Simulation summary

- tetragonal Ti2Pd4Zn in I4/mmm: r2SCAN B_0 172 GPa
- triclinic K5Mo4AsO16 in P-1: r2SCAN total magnetic moment per atom 0.00 μ_B/atom
- Al3CrO6 in P21/m: r2SCAN+U total magnetic moment per atom 0.00 μ_B/atom
- RhPbBi in Fmmm: r2SCAN average volume per atom 22.7 Å^3/atom
- hexagonal Li2PtGa in P6_3/mmc: r2SCAN mass per unit volume 7.37 g cm⁻³, cohesive energy per atom 3.54 eV atom⁻¹, total density of states (TDOS) at E_F 0.33 per eV per atom
- tetragonal CsAl2SbTe2 in P-4m2: r2SCAN+rVV10 calculated VBM–CBM gap 1.40 eV
- (111) cubic cesium hafnium iodide surface in Fm-3m: r2SCAN+rVV10 ionization energy (IE) calculated with a semilocal XC functional 5.70 eV, electron affinity (semilocal DFT) 3.34 eV
- monoclinic ScHf5N8 in C2/m: r2SCAN total magnetic moment per atom 0.00 μ_B/atom
- monoclinic Ni29Ir2O32 in Cm: r2SCAN+U B_0 206 GPa
- tetragonal PbZn6Ga8Se20 in I-4: r2SCAN+rVV10 formation energy -0.70 eV atom⁻¹
- Sc3Ni6Si2 in Im-3m: PBEsol average energy of a set of vacancies 1.95 eV
- Mg3ZnSb2N6 in P21, (10-1) surface: r2SCAN+rVV10 (remark: may be polar) surface energy per unit area 1.81 J/m^2
- tetragonal KPd4Se2Br4 in P-42m: r2SCAN average volume per atom 26.8 Å^3/atom
- trigonal ferric arsenate in P3_121, neutral O vacancy, O-rich limit: r2SCAN+rVV10 formation energy E_f 2.70 eV
- monoclinic CuGaAl2S5 in C2: the study of doping limits (r2SCAN, against HSE06's band edges) p-type doping limit relative to the valence band maximum 0.73 eV, n-type doping limit below the conduction band minimum 1.16 eV, min(n-type doping limit below CBM, p-type doping limit above VBM) 0.73 eV
- TlAlAs2 in I-42d, (101) surface: r2SCAN (remark: may be polar) surface energy per unit area 0.74 J/m^2